a free-standing (111) film of 6 cation layers cut from monoclinic (P21/c) Hf0.5Zr0.5O2, Hf and Zr in alternate planes, bare, doped with 2 Gd for Hf and 1 O vacancy per 49 Å² cell, dopants in the second cation layer
functional: r2SCAN on r2SCAN+rVV10 geometries
remark: the same calculation in r2SCAN+rVV10 missed its lab check
seg. energy w.r.t. mid-slab (favorable if negative): -0.627 eV per Gd

slab model of the monoclinic ZrO<sub>2</sub> (-111) surface (P21/c, free-standing, 6 cation layers), Gd-doped in the first subsurface cation layer, 2 Gd on Zr sites and 1 oxygen vacancy per 44 Å², unpassivated
functional: r2SCAN on r2SCAN+rVV10 geometries
remark: the same calculation in r2SCAN+rVV10 missed its lab check; includes a move of the O vacancy to the surface
seg. energy w.r.t. mid-slab (favorable if negative): -0.502 eV per Gd